DFT-r2SCAN gives LaHf₂NbO₈ (space group P2, no. 3) (spin polarisation off) a volume of 13 Å³/atom.
DFT-r2SCAN predicts that ordered Cr₂As₀.₇₅P₀.₂₅ (space group P4mm, no. 99) has a net magnetic moment of 0.0 μB/atom.